Ruddlesden-Popper Sr4Ti3O10, (001) film at -1% biaxial strain, space group Cmce by r2SCAN+rVV10 (remark: not checked against measurements) -> mean Sr–X distance (X = bonded atom) 2.691 Å, smallest nearest-neighbor distance around Sr 2.482 Å, effective number of neighbours coordinating strontium 10.2, maximum atomic displacement of Sr relative to its ideal position 0.03 Å, mean Ti–X distance (X = bonded atom) 1.943 Å, smallest nearest-neighbor distance around Ti 1.928 Å
a-InGaZnO4 obtained at a quenching rate of 270 K ps⁻¹, O atom (bonded to 1 In and 2 Ga; 2.72 Å from the defect) at an O vacancy (charge 0; the missing O was bonded to 3 In and 1 Ga; nearest metals In at 1.5 Å, In at 2.1 Å, In at 2.4 Å, Ga at 2.8 Å and In at 3.7 Å) by r2SCAN (remark: such values missed their lab check; a learned potential made the glass) -> NQCC C_Q for ¹⁷O 6.37 MHz, ηQ 0.47
Ru dissolved interstitially in a-SiCN:H with 39% H, 0 charge state, average over supercells by r2SCAN (remark: the glass is a bond-switching model) -> Bader atomic charge of Ru at the migration starting point -0.34 e, initial-state total magnetic moment for migration 0 μB, nearest-neighbor distance of Ru in the initial state of migration 1.60 Å, elastic strain energy of the glass network at the start of migration 5.67 eV
clean molybdenum (110) surface, reaction Hthd → thd* + H* (by O-H scission; Hthd = 2,2,6,6-tetramethyl-3,5-heptanedione (enol)), supercell area of 1.54 nm² by r2SCAN+rVV10 (remark: this method missed its lab check on barriers) -> barrier height measured from the adsorbed state 0.60 eV, apparent activation energy relative to the separated reactants -2.55 eV
Sc-substituted wurtzite AlN (33.3% cation-site substitution), +2% biaxially strained (0001) film, disorder represented by a single Al32Sc16N48 SQS, concerted polarization flip through the flat-layered hexagonal structure by HSE06 on r2SCAN+rVV10 geometries (remark: not checked against measurements) -> ferroelectric switching energy barrier 112.1 meV per formula unit
solid Hf(C13H14)(OMe)(Me) (C13H14 has SMILES CC(C)(c1ccc[cH-]1)c1ccc[cH-]1), molecular crystal, space group P21/c, 4 formula units per primitive cell, hypothetical packing copied from the Zr analogue by r2SCAN-D4//rev-vdW-DF2 (remark: the same calculation in rev-vdW-DF2 missed its lab check on differences between like compounds) -> static energy of sublimation ΔE_sub, phonons and molecular vibrations excluded 97.9 kJ/mol, enthalpy change on sublimation at 298 K 93.5 kJ/mol, DFT-D4 dispersion term in the electronic sublimation energy 60.4 kJ/mol
Σ5 (110)/(7-10)[001] asymmetric tilt grain boundary in diamond-cubic Si by r2SCAN (remark: not checked against measurements) -> grain boundary formation energy 0.449 J/m2, GB excess volume per unit area 0.08 Å
Mo2N (#141), randomly distributed Si_Mo substitutional defects, concentration 18% on the molybdenum sublattice, 12.0 per 100 sites overall by r2SCAN on PBEsol geometries (remark: the perfect host distorts too; even the perfect host changes shape in PBEsol, so it may not keep this structure; a cell changed shape, which a film might not allow) -> N(EF) 0.46 states/(eV atom)
H at the Σ9 (221)[1-10] symmetric tilt grain boundary in fcc Rh, interstitial, 4.62 solute atoms per nm² by LAK + Landauer transport (remark: the same calculation in r2SCAN missed its lab check on pure metals' clean boundaries; may not be converged) -> solute contribution to the specific grain boundary resistance 0.004 fΩ m², AR 0.401 fΩ m², average reflection probability R 47.7 %, G/A (Landauer) 1.190 ×10¹⁵ S/m²
Ag (#225), freestanding 3.05 nm (110) film, 21 monolayers, 300 K, transport along [001] by PBEsol on rescaled r2SCAN geometries (remark: not checked against measurements) -> ballistic conductance normalised to width 29.8 G₀/nm, conductance per unit cross-section in the ballistic limit 0.767 ×10¹⁵ S/m², conductance per unit cross section relative to bulk in the ballistic limit 0.881, electrical conductivity normalized to the bulk value for the same constant relaxation time 0.782
monoclinic HfO2, carbon interstitial, in the lowest-energy configuration along its migration path by PBEsol (remark: a rival form or path lies close; not checked against measurements) -> P_min (q = -2, EF at VBM), lowest principal value of the elastic dipole tensor Pij (P > 0 for expansion) 6.7 eV, middle of the three eigenvalues of the elastic dipole P, charge state q = -2, Fermi level pinned at the VBM, P > 0 for expansion 13.6 eV, largest principal elastic dipole component, q = -2, Fermi level referenced to and set at the VBM (positive sign for lattice dilation) 21.1 eV
(Mg, Ta)-codoped w-GaN with Mg on 33.3% and Ta on 16.7% of cation sites, fully relaxed, single Ga24Mg16Ta8N48 SQS by r2SCAN+rVV10 (remark: not checked against measurements) -> c-axis longitudinal speed of sound under open-circuit conditions 6.22 km/s